First-principles data

amorphous Al59Si41 oxide
functional: r2SCAN with HSE06's shift
remark: a learned potential made the glass
calculated optical band gap (Tauc): 6.14 eV
n at 633 nm: 1.576